According to PET-MAD-S 1.6 (machine-learned potential), MoWTaSi₆(110) surface in I4mm (6.8 Å thick layer) has a surface energy of 2.3 J/m².

According to DFT (r2SCAN), the (10-11) surface of Li2CaAg2P2 in R-3m (3.6 Å film) has a mean distance to the nearest neighbour of 2.453 Å, a distance between the film's outermost nuclei of 4.052 Å and a shortest distance between two atoms of 2.321 Å.

According to DFT (r2SCAN), a neutral indium vacancy in ordered In₀.₅Sc₀.₅N in Pmc2₁ (32 atoms per supercell) has a net spin moment of the cell of 3.001 μB and a largest spin moment on one atom of 0.515 μB.

According to vdW-DF-cx, Sr2LiAgTe2F2 in P-4m2 (remark: doubtful: it includes the strain energy of another functional's geometry) has an energy of mixing from SrLiTeF and SrAgTeF in the P4/nmm structure of -4.411 meV/atom.

At the DFT (r2SCAN) level, palladium replacing gold in CuAu₂Ti in P4/mmm (on 1 of 16 sublattice sites) shows a density of states within about 0.4 eV of the Fermi level of 0.511 states/eV per atom, a spin polarisation near the Fermi level of 25.33 %, a net spin moment of the cell of 6.743 μB and a largest spin moment on one atom of 0.751 μB.

According to DFT (r2SCAN), a neutral B vacancy in W2RuB2 in P4/mbm (30-atom cell) has a mean outward shift of the defect site's first shell of neighbours of 0.037 Å and a largest shift of a host atom of 0.108 Å.

According to DFT (r2SCAN), a neutral scandium antisite on the bismuth site in a sheet of BiScTe₃ (35-atom supercell, referenced to the pure elements) has a defect formation energy of -3.0 eV.

At the MACE-MPA-0 (machine-learned potential) level, zinc replacing aluminum in AlNb₂ in I4/mcm (on 1 of 16 sublattice sites) shows a substitution energy of 0.7 eV.

At the DFT (LDA) level, SnAg₂S₂Se(100) surface in Cmc2₁ (6.1 Å thick layer) (remark: doubtful: it includes the strain energy of another functional's geometry) shows a surface energy of 0.3 J/m².

According to DFT (LDA), Rh₂KP₂(101) surface in I4/mmm (7.4 Å thick layer) has a density of states within about 0.2 eV of the Fermi level of 0.704 states/eV per atom.

At the optPBE-vdW level, bismuth replacing tin (site 2 of 2) in Sn₄TaSe₁₀ in P-3m1 (on 1 of 12 sublattice sites) shows a density of states within about 0.4 eV of the Fermi level of 0.264 states/eV per atom.

At the DFT (LDA) level, a sheet of InSbTe3 in P2/m (1 layer) (remark: doubtful) shows a work function of 5.4 eV.

According to MACE-MPA-0 (machine-learned potential), a neutral Sn vacancy in CdSnGeO5 in C2/c (32-atom cell, from the pure elements) has a defect formation energy of 10.9 eV.

According to mBEEF, the (11-20) surface of KScSe2 in R3m (9.8 Å film) has an electron affinity of 2.8 eV.

At the DFT (r2SCAN) level, a neutral La vacancy in La2Zn5Al3 in P-4m2 (40-atom cell, from the pure elements) shows a defect formation energy of 4.2 eV.

According to DFT (r2SCAN), a neutral silicon antisite on the zirconium site in Ru₂ZrSi₂ in I4/mmm (25 atoms per supercell) has a density of states within about 0.4 eV of the Fermi level of 0.422 states/eV per atom.

According to BEEF-vdW, a neutral iron vacancy in AuFeSc₂ in P4/mmm (32-atom supercell, referenced to the pure elements) (remark: doubtful: it includes the strain energy of another functional's geometry) has a defect formation energy of 0.7 eV.

According to DFT (PBEsol), Zn₂PtTa in P4mm has a density of states within about 0.4 eV of the Fermi level of 0.364 states/eV per atom.

According to DFT (r2SCAN), molybdenum replacing silicon in monoclinic Cu₂SiS₃ (on 1 of 6 sublattice sites) has a lattice constant a of 6.324 Å, a lattice constant b of 11.11 Å, a lattice constant c of 6.351 Å, a mean distance from the doped site to its 4 nearest neighbours of 2.313 Å and a change in volume per atom of 1.168 %.

According to DFT (PBEsol), Pt₅Pd₃Zr₄Mg₄ in Cm has a calculated band gap of 0.0 eV.

At the vdW-DF2 level, a sheet of OsKOCl₄ in C2/m (1L nanosheet) (remark: doubtful) shows a work function of 7.1 eV.

According to DFT (LDA), Zn₃Au₂Rh in P4/mmm has a density of states within about 0.2 eV of the Fermi level of 0.254 states/eV per atom.

According to hybrid DFT (HSE06), Zn substituting for B in wurtzite BP in P63mc (1 in 36) has a calculated widest gap near the Fermi level of 1.316 eV and a calculated gap between filled and empty levels of 0.000 eV. Measurements on undoped BP (sphalerite) find a band gap of 2.1 eV (298 K, approximate).

According to optB86b-vdW, antimony replacing silicon (site 2 of 2) in Pd₂Si (palladium silicide) in P31m (on 1 of 9 sublattice sites) has a density of states within about 0.4 eV of the Fermi level of 0.195 states/eV per atom.